Calculations on a gain peak (mostly the O-H stretch of weakly hydrogen-bonded OH bonded to Si; the lower in wavenumber of 2 such) in the infrared difference spectrum (after less before, reacting groups only, field normal to the surface, 20 cm-1 line width) of the step O-MoCl4* + SiH4 → O-MoHCl3* + SiH3Cl (earlier: MoCl5 binds at O-H and loses Cl as HCl) on α-cristobalite SiO2(101) with 4.9 single silanols per nm² (1.6 nm² cell) with r²SCAN+rVV10 (remark: such values missed their lab check in r2SCAN+rVV10; noisy force constants; the product may have lower forms) yield a harmonic normal-mode frequency of 3719 1/cm.